Simulation summary

As₄Y₃Zr in Cmmm, As-site Ge (Ge(As)) (next to 4 Y and 2 Zr), 1 in 16
functional: r2SCAN+D3(BJ)+SOC
DOS within ~0.4 eV of E_F: 0.216 states/eV per atom

Se₈SiTa₄ in F4̄3m
functional: DFT (LDA)
DOS within ~0.4 eV of E_F: 0.600 states/eV per atom

CHf₄N₅Ti₂ in P3m1
functional: DFT-PBEsol
DOS within ~0.4 eV of E_F: 0.302 states/eV per atom

B₂VW in Amm2
functional: rMS-RPBEl
DOS within ~0.4 eV of E_F: 0.414 states/eV per atom

TaV2Ga in P4/mmm, Sn substituting for Ga, 25% Sn
functional: DFT-PBEsol
DOS within ~0.4 eV of E_F: 0.873 states/eV per atom

Sc4AgZn2In in R-3m, Hg substituting for Zn, 1 in 8
functional: r2SCAN+SOC
DOS within ~0.4 eV of E_F: 0.755 states/eV per atom

Ga₂Ir₂Ta₂Zr in R3̄m, neutral Ir vacancy (V(Ir)), 28-atom cell
functional: MS0
DOS within ~0.4 eV of E_F: 0.536 states/eV per atom

PtRhV₆ in Pm3̄
functional: TPSS
DOS within ~0.4 eV of E_F: 1.134 states/eV per atom

Mo7Ni in Im-3m, Pt substituting for Ni, 1 in 4
functional: DFT (LDA)
DOS within ~0.4 eV of E_F: 0.918 states/eV per atom

CaCuGa₂Si in C2
functional: N12
DOS within ~0.4 eV of E_F: 0.210 states/eV per atom

HfRhPtAl in I-4m2, Ta substituting for Hf, 1 in 8
functional: DFT-PBEsol
DOS within ~0.4 eV of E_F: 0.441 states/eV per atom

Mn₃Nb₂Rh in P6₃/mmc, neutral Mn vacancy (V(Mn)), 36-atom cell
functional: r2SCAN+rVV10
DOS within ~0.4 eV of E_F: 1.049 states/eV per atom

Al₈YZr₃ in R3m
functional: HISS
DOS within ~0.4 eV of E_F: 0.285 states/eV per atom

AlV₃W₂ in P4/mmm
functional: vdW-DF3-opt1
DOS within ~0.4 eV of E_F: 0.860 states/eV per atom

MoSi₄TaTi₂ in Pmm2
functional: DFT-HSE06
DOS within ~0.4 eV of E_F: 0.341 states/eV per atom

Ni2In3 in P-3m1, Y substituting for In (6-fold site), 16.7% Y
functional: vdW-DF2
DOS within ~0.4 eV of E_F: 0.491 states/eV per atom

C15 Co₂Ti in Fd3̄m, Co-site Ca (Ca(Co)), 1 in 16
functional: DFT-PBEsol
DOS within ~0.4 eV of E_F: 1.419 states/eV per atom

Al₃Co in P1̄, neutral antisite Co on the Al sublattice (Co(Al)) (site 1 of 7), 32-atom cell
functional: r2SCAN+rVV10
DOS within ~0.4 eV of E_F: 0.312 states/eV per atom
near-E_F spin polarization: -9.03 %
total magnetic moment per cell: 2.981 μB
largest local magnetic moment (spin contribution): 1.656 μB

Cr₂Hf₂N₅Zr in R3̄m
functional: DFT-PBEsol
DOS within ~0.4 eV of E_F: 0.379 states/eV per atom
near-E_F spin polarization: 9.91 %
largest local magnetic moment (spin contribution): 2.150 μB

hexagonal B₂V, neutral interstitial C atom (Cᵢ), 24-atom cell
functional: DFT-r2SCAN
DOS within ~0.4 eV of E_F: 0.343 states/eV per atom

Fe₉Mn₇ in Pm3̄m
functional: DFT-PBEsol
DOS within ~0.4 eV of E_F: 1.289 states/eV per atom
near-E_F spin polarization: 51.65 %
largest local magnetic moment (spin contribution): 2.154 μB

MoRh₂ in Cmcm, neutral Rh vacancy (V(Rh)) (next to 4 Mo and 8 Rh), 36-atom cell
functional: r2SCAN+SOC
DOS within ~0.4 eV of E_F: 0.782 states/eV per atom

C₅Ta₃Ti₂ in R3̄m
functional: DFT-r2SCAN
DOS within ~0.4 eV of E_F: 0.278 states/eV per atom

AuGeP₂ in I4̄2d, neutral P vacancy (V(P)), 32-atom cell
functional: r2SCAN+D3(BJ)
DOS within ~0.4 eV of E_F: 0.407 states/eV per atom